| Crystal | Symmetry | Functional | Remark | Ratio of bulk modulus to shear modulus | Longitudinal acoustic velocity [km/s] | Shear wave velocity [km/s] | Average sound velocity [km/s] | TD [K] | Minimum lattice contribution to the thermal conductivity [W/m·K] |
|---|---|---|---|---|---|---|---|---|---|
| Hf4ScZn5 | P4/mmm, no. 123 | DFT-r2SCAN | metallic, and in good metals electrons carry most of the heat | 2.20 | 4.27 | 2.27 | 2.54 | 289 | 0.72 |